* WCl₅/N₂H₄ thermal ALD process for W on W(110), doses: 10 Pa for 2 s then 100 Pa for 10 s, with 5 s purges: a mean-field microkinetic model on RPBE//rev-vdW-DF2 (worse than guessing on published processes) (remark: this model missed its lab check; saturation is unsure, as dense layers rebuild the surface; no growth of W; that may be false, as this functional puts deposition too far uphill) net W GPC at 100 °C 0.00 atoms/nm², net W GPC at 200 °C 0.00 atoms/nm², net W GPC at 300 °C 0.00 atoms/nm²